## gallium(III) antimonide-I, neutral Sb vacancy, Sb-rich environment, 32 atoms per supercell
LDA results
remark: doubtful: it includes the strain energy of another functional's geometry
defect formation energy: 3.39 eV

## lead monoselenide, (110)-oriented film, with a thickness of about 9 Å
PBEsol results
calculated band gap: 1.02 eV

## InAlNSb(11-20) (P3m1, #156), slab thickness = 5.8 Å
PBEsol results
surface energy: 0.42 J/m2

## SnGeSb4Se4Te4 (Cm, #8)
rVV10 results
energy of mixing from GeSb2Se2Te2 and SnSb2Se2Te2 in the R3m structure: 0.729 meV/atom